DFT results

Formula, Space group, System, expt., Method, Result
orthorhombic TaW2ReSe8, "Pmm2, no. 25", +1.6% uniaxial strain parallel to [001], -, PBE+D3(BJ), a-axis length 3.315 Å; cell length b 12.44 Å; lattice constant c 5.822 Å; crystallographic density Dx 9.452 g/cc; ⟨dNN⟩ 2.537 Å; minimum first-shell coordination distance d_min of Se 2.518 Å
orthorhombic MgZn3O4, "Imm2, no. 44", -, -, DFT-PBEsol, a-axis length 3.444 Å; cell length b 8.803 Å; lattice constant c 5.954 Å; crystallographic density Dx 5.233 g/cc; ⟨dNN⟩ 1.980 Å
orthorhombic FeCo3, "Pmmm, no. 47", -, -, DFT-PBEsol, a-axis length 2.468 Å; cell length b 3.474 Å; lattice constant c 4.934 Å; crystallographic density Dx 9.131 g/cc; ⟨dNN⟩ 2.441 Å; minimum first-shell coordination distance d_min of Fe 2.467 Å
LaB6, Pm-3m, -, "a = 4.156 Å (cubic hexaboride), density = 4.73 g/cm³", DFT-PBEsol, a-axis length 4.131 Å; crystallographic density Dx 4.800 g/cc; ⟨dNN⟩ 1.847 Å; minimum first-shell coordination distance d_min of La 3.035 Å; longest La–neighbour distance in the first coordination sphere 3.035 Å